First-principles data

Task: estimate the PBEsol result for Ti3CrMo2N6 (P-6).
Answer: electronic DOS in a window of about ±0.4 eV centered on the Fermi energy 0.306 states/eV per atom, DOS spin polarization near EF 18.57 %, largest atomic spin magnetic moment 0.456 Bohr magnetons and TiMoN2–TiCrN2 mixing energy (P-6 endmembers as reference) 6.464 meV per atom

Q: What does PBEsol give for Ru2CuAg intermetallic (P2/m, monoclinic)?
A: The electronic DOS in a window of about ±0.4 eV centered on the Fermi energy is 1.171 states/eV per atom and the RuCu–RuAg mixing energy (R-3m endmembers as reference) is 27.61 meV per atom.

Q: What does revPBE give for cobalt nickel silicide (CoNi3Si8) (Cmmm, orthorhombic)?
A: The electronic DOS in a window of about ±0.4 eV centered on the Fermi energy is 0.205 states/eV per atom.

Q: What does r2SCAN give for Cu substituting for Ni (next to 4 Ni and 8 Ru) in Ru3CoNi4 (P2/m) (1 in 16)?
A: The electronic DOS in a window of about ±0.4 eV centered on the Fermi energy is 1.146 states/eV per atom, the DOS spin polarization near EF is -20.86 %, the total magnetic moment per cell is 18.2 Bohr magnetons and the largest atomic spin magnetic moment is 2.106 Bohr magnetons.

Task: estimate the r²SCAN+D4 result for Ga3AlN3As (P3m1, trigonal).
Answer: electronic DOS in a window of about ±0.4 eV centered on the Fermi energy 0.084 states/eV per atom

Task: estimate the PBEsol result for a Mg dopant on an In site in InAlPSb (P3m1, trigonal) (11.1% Mg doping).
Answer: electronic DOS in a window of about ±0.4 eV centered on the Fermi energy 0.125 states/eV per atom

Q: What does LDA give for a neutral missing In atom (11-fold site) in In2Bi intermetallic (P6_3/mmc, hexagonal) (36-atom supercell)?
A: The electronic DOS in a window of about ±0.4 eV centered on the Fermi energy is 0.461 states/eV per atom.

Q: What does PBEsol give for W2CTa (R-3m)?
A: The electronic DOS in a window of about ±0.4 eV centered on the Fermi energy is 0.583 states/eV per atom.

Task: estimate the PBEsol result for an Al dopant on a Ge site in Sr2Ni2SiGe (Pmm2, orthorhombic) (1 out of 4).
Answer: electronic DOS in a window of about ±0.4 eV centered on the Fermi energy 0.791 states/eV per atom

Task: estimate the PBEsol result for hafnium titanium nitride (HfTi3N4) (R-3m, rhombohedral).
Answer: electronic DOS in a window of about ±0.4 eV centered on the Fermi energy 0.382 states/eV per atom

Q: What does SCAN give for an In dopant on a Sb site in cubic Ti3Sb (1 out of 8)?
A: The electronic DOS in a window of about ±0.4 eV centered on the Fermi energy is 1.358 states/eV per atom.

Task: estimate the PBEsol result for Ni3Si (Pm-3m) (remark: doubtful).
Answer: electronic DOS in a window of about ±0.4 eV centered on the Fermi energy 0.496 states/eV per atom

Q: What does PBE give for a Zn dopant on a Co site in lithium manganese cobalt phosphide (Li2MnCoP2) (P-4m2, tetragonal) (1 out of 8)?
A: The electronic DOS in a window of about ±0.4 eV centered on the Fermi energy is 0.475 states/eV per atom.

Q: What does optB88-vdW give for an atomically thin sheet of niobium molybdenum oxide (NbMoO4) (remark: doubtful)?
A: The electronic DOS in a window of about ±0.4 eV centered on the Fermi energy is 0.319 states/eV per atom.

Task: estimate the PBE result for ZrWCB (R3m, rhombohedral).
Answer: electronic DOS in a window of about ±0.4 eV centered on the Fermi energy 0.372 states/eV per atom

Q: What does LDA give for a Sc dopant on a W site in tungsten vanadium selenide (WVSe4) (P-6m2, hexagonal) (1 out of 4)?
A: The electronic DOS in a window of about ±0.4 eV centered on the Fermi energy is 0.591 states/eV per atom, the DOS spin polarization near EF is -7.97 %, the total magnetic moment per cell is 3.101 Bohr magnetons and the largest atomic spin magnetic moment is 0.714 Bohr magnetons.

Q: What does PBEsol give for a neutral Mg vacancy (3-fold site) in Li2Mg2BiAs (Pmm2) (36-atom cell)?
A: The electronic DOS in a window of about ±0.4 eV centered on the Fermi energy is 0.179 states/eV per atom.

Q: What does optB88-vdW give for a neutral Pt vacancy (site 1 of 2) in CoPt2Ni (P2/m) (32-atom cell)?
A: The electronic DOS in a window of about ±0.4 eV centered on the Fermi energy is 1.384 states/eV per atom, the DOS spin polarization near EF is -44.33 %, the total magnetic moment per cell is 25.36 Bohr magnetons and the largest atomic spin magnetic moment is 1.860 Bohr magnetons.

Task: estimate the PBE+D4 result for a C dopant on a B site in lanthanum boride (LaB6) (Pm-3m, cubic) (1 out of 24).
Answer: electronic DOS in a window of about ±0.4 eV centered on the Fermi energy 0.138 states/eV per atom

Q: What does PBEsol give for a neutral Hf-on-Nb antisite in HfTaNbC3 (P3m1) (24-atom cell)?
A: The electronic DOS in a window of about ±0.4 eV centered on the Fermi energy is 0.279 states/eV per atom.

Q: What does PBE give for a Cd dopant on an Al site (next to 1 N) in Al3N2P (P3m1, trigonal) (16.7% Cd doping)?
A: The electronic DOS in a window of about ±0.4 eV centered on the Fermi energy is 0.164 states/eV per atom.

Q: What does r2SCAN give for an Al dopant on a Ge site (site 1 of 7) in lead germanide (PbGe7) (P3m1, trigonal) (1 out of 28)?
A: The electronic DOS in a window of about ±0.4 eV centered on the Fermi energy is 0.089 states/eV per atom.

Task: estimate the r2SCAN result for hexagonal close-packed Ti.
Answer: electronic DOS in a window of about ±0.4 eV centered on the Fermi energy 1.159 states/eV per atom

Q: What does r2SCAN give for zirconium nitride (Zr3N2) (C2/m, monoclinic)?
A: The electronic DOS in a window of about ±0.4 eV centered on the Fermi energy is 0.436 states/eV per atom.